DFT results

When Au3Sn (Fm-3m) is calculated with DFT-r2SCAN (remark: doubtful), the average band velocity magnitude at EF is 11.49 10⁵ m/s.
When body-centered cubic platinum is calculated with WC, the average band velocity magnitude at EF is 6.600 10⁵ m/s.
When tetragonal bismuth (Bi) (P4/nmm) (pressure: 0.5 GPa) is calculated with DFT-PBEsol (remark: doubtful), the average band velocity magnitude at EF is 13.47 10⁵ m/s.
We ran DFT-r2SCAN on cubic zirconium diselenide (ZrSe2) (Fm-3m) and found that its average band velocity magnitude at EF is 3.213 10⁵ m/s, its elastic stiffness coefficient c11 is 179.0 GPa, its elastic stiffness coefficient c12 is 46.18 GPa and its elastic stiffness coefficient c44 is -2.62 GPa.
We ran DFT-PBE on BaK3 (Fm-3m) (remark: doubtful) and found that its average band velocity magnitude at EF is 4.546 10⁵ m/s.
We ran DFT-PBE on hexagonal HgCdTe2 (P-6m2) (input structure in space group P-6m2) and found that its average band velocity magnitude at EF is 2.782 10⁵ m/s.
When HfSiC2 (Pmm2) is calculated with DFT-r2SCAN (remark: doubtful), the average band velocity magnitude at EF is 6.212 10⁵ m/s.
We ran DFT-PBE on hexagonal hafnium nitride (HfN) (P6_3/mmc) (pressure: 15 GPa) (remark: doubtful) and found that its average band velocity magnitude at EF is 5.218 10⁵ m/s.
We ran DFT-PBE on AgNiPCl (R3m) (on the lattice of AgNiPBr) and found that its average band velocity magnitude at EF is 2.227 10⁵ m/s.
When Ag2InSn (Cmmm) (+2% biaxial strain in the (010) plane) is calculated with PW91, the average band velocity magnitude at EF is 10.26 10⁵ m/s, the energy relative to the unstrained structure is 4.366 meV per atom and the avg. in-plane stress (+ = tension) is 1.308 GPa.
When TiTaRu2 (Fm-3m) (at 3 GPa) is calculated with revPBE, the average band velocity magnitude at EF is 3.398 10⁵ m/s.
When hexagonal AuPt (P-6m2) is calculated with DFT-PBEsol, the average band velocity magnitude at EF is 7.205 10⁵ m/s.
When trigonal SnCuAg2 (P3m1) is calculated with DFT-r2SCAN, the average band velocity magnitude at EF is 9.761 10⁵ m/s.
When hexagonal mercury telluride (HgTe) (P6_3/mmc) is calculated with DFT-PBE, the average band velocity magnitude at EF is 3.676 10⁵ m/s.
When AlB2-type holmium diboride (under biaxial strain of -2% in the (0001) plane) is calculated with DFT (LDA), the average band velocity magnitude at EF is 0.709 10⁵ m/s and the largest on-site spin moment is 4.057 Bohr magnetons.
We ran DFT-r2SCAN on Ag (Fm-3m) and found that its average band velocity magnitude at EF is 14.66 10⁵ m/s, its Hill shear modulus is 30.50 GPa, its E_Hill is 83.41 GPa, its elastic stiffness coefficient c11 is 126.6 GPa, its elastic stiffness coefficient c12 is 94.23 GPa and its elastic stiffness coefficient c44 is 46.52 GPa. Experiment gives Ag (Fm-3m) a shear modulus of 29 GPa (polycrystal, cast block, average over directions, torsion), a Young's modulus of 83 GPa (fcc), a C11 of 120 GPa (fcc, single crystal, 298 K), a C12 of 93.7 GPa (single crystal, 298 K) and a C44 of 46.1 GPa (single crystal).